Formula; Space group; Case; Functional; Remark; Result
organosilica glass (SiCOH) with equimolar CH3 and Si (model composition Si22C22O33H66); -; reaction Si-O + CH3OH → Si-OCH3 + H-O of one molecule with one Si-O bond, once the molecule has reacted with one 1.64 Å bond chosen for a low TS, where the attacked Si had bonds to 3 O and 1 C, and the leaving O to 2 Si with a bond angle of 127°; r²SCAN+rVV10; the glass is a bond-switching model; "Si–O distance (attacked atom to leaving atom) 3.23 Å; Si–O distance (attacked atom to the molecule's O) 1.66 Å; interatomic distance between the reacting molecule's O and the migrating H 1.72 Å; interatomic distance between the departing O and the migrating H 0.98 Å"
a-InGaZnO4 (low density, 4.75 g/cc); -; "O atom (bonded to 2 In, 1 Ga and 1 Zn; 2.75 Å from the defect) at an O vacancy holding two H (charge 0; as two H on metals; the missing O was bonded to 1 In and 3 Zn; nearest metals Zn at 1.8 Å, In at 1.9 Å, Zn at 2.0 Å, Zn at 3.2 Å and Zn at 3.2 Å)"; LAK on r²SCAN geometries; "such values missed their lab check; a learned potential made the glass; includes a lasting rearrangement of the glass"; ¹⁷O quadrupolar coupling constant C_Q 3.17 MHz
aqueous cleavage of the Si-O bond of Si(OH)2-O in the ring Si(OH)2O(SiH2O)3 (a cluster model of SiO2) by HF with HCl; -; 3 extra explicit H2O, [preassociated etchant] = 1 M, associative mechanism; r²SCAN-D4/SMD//B3LYP-D4; this method missed its lab check; G_rel of the product complex (25 °C, reference: infinitely separated reactants) 4.5 kJ/mol
MgO; Fm-3m; Ga on Mg's site next to Sc on Mg's site, charge +1, spin 1/2, about C2v symmetry, nucleus: Mg with 6 O at 2.07 to 2.11 Å, 4.24 Å from the atom with the most spin, mean of 2 alike; r²SCAN on HSE06 geometries; this charge is never the stable one; "magnesium-25 quadrupole coupling constant eQV_zz/h -1.79 MHz; spin density integrated over the atom's Voronoi cell 0.009 electrons"
RuF5* → RuF4* + F* on Ru(0001) precovered with 15.7 Zn/nm²; -; slab area 1.02 × 10⁻¹⁴ cm² per cell; harmonic transition-state theory on r²SCAN+rVV10//rev-vdW-DF2; "the same calculation in rev-vdW-DF2 missed its lab check on clean surfaces' barriers; may be too fast, as any rise to the separated fragments isn't counted"; common logarithm of the reaction probability per molecule striking the surface from the gas at 300 °C 0.0
Zr-doped layered hexagonal Al0.75Sc0.25N with charge-compensating cation vacancies (Zr on 6.25%, vacancies on 2.08% of cation sites), layers held flat; -; epitaxially strained to the (0001) plane of the wurtzite phase at +3% biaxial strain, single Al32Sc12Zr3N48 SQS; HSE06 on r²SCAN+rVV10 geometries; this method missed its lab check; calculated band gap (counting any defect levels) 2.74 eV
Ge at the Σ3 (112)[1-10] symmetric tilt grain boundary in fcc Ir; -; most stable site, one solute atom per 0.72 nm²; r2SCAN; -; "distance between the germanium solute and its closest iridium neighbor 2.58 Å; Bader charge of the germanium solute 0.66 e; Voronoi volume VV of solute Ge 15.4 Å³"
bare Mo(110) surface; -; "band of the bend of CH bonded to two C and Co (the 6th highest in wavenumber of 6 such; 5 modes per cell) at the reacting site after the step CoCp(CO)2 → Co(C5H5)(CO)* + CO*, computational cell 1.1 nm² in area"; rev-vdW-DF2; "not checked against measurements; the product may have lower forms"; IIR per cell (E ⊥ surface) 34 km/mol
aqueous-phase reaction of HF2⁻ and NH4⁺ with the silicon cluster model Si(SiH3)3-SiH3 that breaks the Si–Si bond; -; adduct-free direct pathway, 1 M etchant as a preformed complex, 3 added explicit waters; r²SCAN-D4/SMD//B3LYP-D4; "this method missed its lab check; the change with temperature is unreliable"; log10 of the pseudo-first-order Eyring rate constant per bond in s⁻¹ at 80 °C and 1 mol/L preassociated etchant -9.8
intermediate in the aqueous cleavage of the Si-C bond of SiF3-CH2OH (a cluster model of a low-k film, as made or after a plasma) by HF; -; "3 further explicit waters, etchant at 1 mol/L, associative path; at this point: adduct"; ωB97M-V/SMD//B3LYP-D4; -; "WBI of the Si–C bond to the leaving group 0.75; net atomic charge of the silicon centre from intrinsic atomic orbitals 1.94 e; leaving C atom charge (IAO) -0.50 e"
monoclinic (P21/c) Hf0.5Zr0.5O2 with Si on 6.25% of the cation sites and Ce on 6.25% of the cation sites; -; stress-free, one quasi-random Hf14Zr14Si2Ce2O64 cell; PBEsol; -; "mean static relative permittivity at constant strain 19.7; minimum principal value of the static relative permittivity tensor at fixed strain 17.2; ε2^S (static, ε1^S ≤ ε2^S ≤ ε3^S, principal values) 19.6; maximum principal value of the clamped static dielectric tensor (constant strain) 22.2"
4H-SiC(000-1):H (1 ML H on the top C layer) after substitution of 3.1 H nm⁻² by Cl; -; periodic surface cell, 0.98 nm² in area; r²SCAN+rVV10; on the hexagonally stacked one of this polytype's two terraces; "Q_Bader (mean, before modification) of surface C that ends up bonded to 1 added Cl -2.19 e; final-state mean Bader charge of surface carbon bonded to 1 added Cl -1.94 e; average backbond length to Si before the modification for surface C bound to 1 of the added Cl (intact backbonds only) 1.873 Å; dbb(C–Si), mean over intact back bonds, after modification, surface C bonded to 1 added Cl 1.885 Å"
interstitial H in the Si2N2O/Si(001) interface region; -; 2.7 Å into the Si from interface 1, bonded to 1 N at charge +1, bonded to 1 Si at charge -1; HISS; "one site in one model; one charge is only metastable; its depth differs with its charge; the same calculation in HSE06 missed its lab check"; +1/0 CTL with respect to the VBM of Si 1.49 eV
amorphous 2:3:1 indium-gallium-zinc oxide; -; "O atom (bonded to 1 In, 1 Ga and 2 Zn; 3.76 Å from the defect) at an O vacancy (charge +2; the missing O was bonded to 1 In and 2 Ga; nearest metals Ga at 2.4 Å, In at 2.5 Å, Ga at 3.4 Å, In at 3.4 Å and Ga at 3.4 Å)"; HSE06 on r²SCAN geometries; "such values missed their lab check; a learned potential made the glass; includes a lasting rearrangement of the glass; the sign means little, as η is near 1"; ¹⁷O quadrupolar coupling constant C_Q 3.11 MHz
α-cristobalite SiO2(101) with 4.9 single silanols per nm²; -; "reaction In-O-H* + SiMe3(NMe2) → In-O-SiMe3* + HNMe2 (next cycle's ligand exchange; following O-H* + InMe3 → O-InMe2* + CH4 and then O-InMe2* + H2O → O-InMe(OH)* + CH4 and then O-InMe(OH)* + H2O → O-In(OH)2* + CH4; the grafted In is bonded to one O and one OH of the surface), 1.63 nm² cell"; r²SCAN+rVV10; the starting surface has a lower form; "final length of the Si-O bond formed in the reaction 1.66 Å; final length of the H-O bond formed in the reaction 0.97 Å"
bare (0001) surface of hexagonal La2O3; -; "top La atom (originally bonded to 6 O) carrying 3 tfac (the surface has 3 H on its O atoms; tfac = trifluoroacetylacetonate), periodic surface cell, 1.20 nm² in area"; r²SCAN+rVV10; crowded by its periodic images; "atoms-in-molecules (AIM) Bader charge of La 2.15 e; Q_Bader(ligands, total) -2.62 e; Δz(La), outward positive 0.21 Å; bond length from the La atom to its nearest bonded surface atom 2.27 Å; CN of La to the surface (remaining bonds, excluding ligands) 4"
InGaZnO4 (R3m) with Te on 11.1% of the Ga sites (1.4×10²¹ cm⁻³); -; crystal with Ga and Zn in separate layers, periodic array of neutral dopants, at the undoped r2SCAN lattice, site symmetry m; r2SCAN; "not checked against measurements; the cell's shape limits the site symmetry; another form is close in energy, and other methods may prefer it"; "average Te nearest-neighbor distance 2.168 Å; length of the shortest bond to tellurium 2.078 Å; maximum Te–ligand bond length 2.449 Å; Te offset from the regular lattice position 0.41 Å; mean NN distance dNN of the replaced atom (undoped host) 1.932 Å"
gaseous Cr2(C11H19N2)4 (C11H19N2 has SMILES CC(C)(C)c1cc(C(C)(C)C)[n-]n1); -; from the crystal with space group P2/c, 4 formula units per primitive cell; rev-vdW-DF2; the crystal's bond lengths may be wrong, to judge by measurements; "dipole moment μ 0.61 D; average Cr-N bond distance 2.003 Å; mean bridged Cr–Cr separation 2.384 Å"
otherwise bare Ge(001)-(2×1); -; "reaction Ga(CH3)2* → GaCH3* + CH3* (decomposition of an adsorbed fragment; the group's CH3 moves to a surface Ge atom that is three or more bonds from its site, and its Ga atom bonds to a surface Ge atom that is two bonds from its site) at the two atoms of one dimer (Ge-Ga(CH3)2 and Ge-CH3), slab model with a 2.56 nm² lateral cell"; rev-vdW-DF2//r²SCAN+rVV10; "r2SCAN+rVV10 missed its lab check on barriers; may be too high, as neighbouring dimers tilt alike at a saddle"; "energy barrier 0.48 eV; reverse barrier height Eb,rev 0.70 eV"
reaction 5 Ni2Al3(s) + Ni(iPr-dad)2(g) → 11 NiAl(s) + 4 AlN(s) + 8 C(s) + 8 CH4(g); -; iPr-dad: 1,4-diisopropyl-1,4-diazabutadiene; optB88-vdW//rev-vdW-DF2; this method missed its lab check, putting depositions too far uphill; "electronic energy change of the reaction, ΔE -16.17 eV; reaction free energy ΔG(T = 200 °C, pi = 1 bar for each gas) -21.17 eV; reaction free energy ΔG(T = 300 °C, pi = 1 bar for each gas) -22.06 eV; reaction free energy ΔG(T = 400 °C, pi = 1 bar for each gas) -22.93 eV"
scission of the B–O bond in the borosilicate glass model cluster B(OH)F-OSi(OH)3 by aqueous H2F3⁻; -; microsolvated by 3 extra waters, 1 mol/L etchant, associative route; ωB97M-V/SMD//B3LYP-D4; "this method missed its lab check; the change with temperature is unreliable; rough, as its top isn't a saddle"; "ΔG‡ at 80 °C (maximum rise in G from the reactants or any prior on- or off-path minimum) 39.0 kJ/mol; log10(k_Eyring/s⁻¹) per bond at 80 °C with 1 mol/L etchant 7.1"
SiH3(NMe2) adsorbed on AlN(10-10), with one OH on each top Al and one H on each top N; -; adsorbed without dissociation, 1.08/nm²; r²SCAN+rVV10; the surface is metastable, as it has a lower form; "smallest H-acceptor separation among surface-donated O-H···N hydrogen bonds 1.89 Å; largest change in Si–N bond distance upon adsorption 0.017 Å; largest change in C–N bond distance upon adsorption 0.011 Å"
reaction of ScH2Cl with H2 to form ScH3 and HCl in the gas phase; -; -; ωB97X-D3(BJ); -; "entropy change of the reaction at 298 K and 1 bar 9.2 J/(mol K); zero-point energy correction to the reaction enthalpy -0.1 kJ/mol"
a-Si3N4 surface model with 4.3 NH2 sites and 4.3 NH sites per nm²; -; "etch step (*N)2SiF2 + HF(g) + NH3(g) → (*N)SiF3 + *NH + NH3(g) (HF breaking the Si-N back bond, with NH3 as the proton's relay; once the site has reacted with 1 HF), at the Si atom initially bonded to two F (1.59, 1.61 Å) and two N (1.73, 1.75 Å), 1.75 Å bond cleaved, 1.16 nm² surface cell"; transition-state theory on rev-vdW-DF2//r²SCAN+rVV10; "r2SCAN+rVV10 missed its lab check on barriers; a lower path may exist; a proton is already shared or passed in the adsorbed state; its edge-sharing tetrahedra may be unusually reactive; one patch of a glass that a learned potential made; one site of one small amorphous model; the surface is metastable, as it has a lower form"; "log10(k/s⁻¹) for barrier crossing from the adsorbed state at 250 °C -1.5; log10(k/s⁻¹) for barrier crossing from the adsorbed state at 600 °C 3.8"
monoclinic hafnia; -; zirconium-oxygen pair (Zr_{Hf}–O_{i}), charge -1, spin 1/2, about C1 symmetry, nucleus: Hf with 8 O at 2.05 to 2.32 Å, 2.18 Å from the atom with the most spin; HSE06; "this charge is never the stable one; the isotropic part lacks core polarization"; "¹⁷⁷Hf isotropic hyperfine parameter a_iso -21.3 MHz; axial part (A∥ − A_iso)/2 of the ¹⁷⁷Hf hyperfine tensor -0.68 MHz"
amorphous In-Ga-O with In:Ga = 2:1; -; "O atom (bonded to 2 In and 1 Ga; 2.91 Å from the defect) at an O vacancy holding two H (charge 0; as two H on metals; the missing O was bonded to 2 In and 2 Ga; nearest metals Ga at 2.0 Å, Ga at 2.0 Å, In at 2.6 Å, In at 2.6 Å and Ga at 3.5 Å)"; r2SCAN; "not checked against measurements; a learned potential made the glass; with the core hole its sign may differ"; "initial-state chemical shift of the O 1s binding energy from its mean in the defect-free film -0.23 eV; initial-state contribution to the O 1s binding energy shift, referenced to the same atom with no defect present 0.03 eV"
aqueous-phase complexation reaction RuO(OH)4 + C6H8O7 ⇌ RuO2(C6H6O7)(H2O) + 2 H2O; -; ligand, in any protonation state: citrate; ωB97M-V/SMD//B3LYP-D4 with 12 explicit outer waters; "not checked against measurements, and ωB97M-V/SMD's mean absolute error on binding constants is 2.5 log units; a structure keeps a stray imaginary mode"; "decadic logarithm of Keq at 25 °C 6.4; standard Gibbs energy of reaction (ΔrG°) at 25 °C -36.4 kJ/mol"
hydroxylated (010) face of beta-Ga2O3 bearing 5.8 terminal and 5.8 bridging OH groups per square nanometer; -; "surface Ga atom (bonded to 4 O, and to O of the adsorbate; 1.9 Å below the adsorbate-free surface's top heavy atom) beside the adsorbed product of the step OH* + EtOH → OEt* + H2O, coverage 0.73 × 10¹⁴ cm⁻²"; HSE06 ΔSCF on r²SCAN+rVV10 geometries; "its lab check passed, but had no case like this; the product may have lower forms"; Ga 2p3/2 BE shift from the substrate signal 0.08 eV
anatase TiO2; I41/amd; interstitial La, in the lowest form on its migration path; r2SCAN; "a rival form or path lies close; not checked against measurements"; "lowest diagonal component of the elastic dipole tensor in its principal axes, for charge state +3 and a Fermi level at the valence band edge (positive if it swells the crystal) 39.7 eV; middle eigenvalue of the elastic dipole tensor, charge state +3, EF at the valence band maximum (positive for lattice expansion) 53.0 eV; highest elastic dipole principal value for the defect with charge +3, Fermi level at the top of the valence band (expansion positive) 55.5 eV"
CO adsorbed on a bare TaC(100) slab; -; adsorbed without dissociation, 0.78/nm²; r²SCAN+rVV10; -; "shortest C-Ta bond length between adsorbate and surface 2.15 Å; largest change in C–O bond distance upon adsorption 0.016 Å"
H_i in the interface region of HfO2 on Ga-terminated GaAs(001); -; 5.4 Å into the GaAs from interface 2, the lower cation-terminated (001) face of GaAs against HfO2, bonded to 1 As + 1 Ga at charge +1, bonded to 1 Ga at charge -1; HSE06; "one site in one model; a metastable level; this method missed its lab check"; "thermodynamic charge transition level ε(+1/0) referenced to the GaAs valence band maximum 1.19 eV; conduction band minimum of GaAs minus the (+1/0) charge transition level 0.06 eV; +1/0 CTL referenced to the VBM of amorphous HfO2 3.41 eV; (+1/0) charge transition level below the CBM of amorphous HfO2 2.14 eV"
Zr adatom on Cu(100); -; -; transition-state theory on r²SCAN+rVV10; this method missed its lab check on barriers; "single-path hopping rate in the most favourable direction at 25 °C 22000 s⁻¹; single-path hopping rate in the most favourable direction at 100 °C 940000 s⁻¹; single-path hopping rate in the most favourable direction at 250 °C 6.8e+07 s⁻¹; single-path hopping rate in the most favourable direction at 400 °C 7.3e+08 s⁻¹"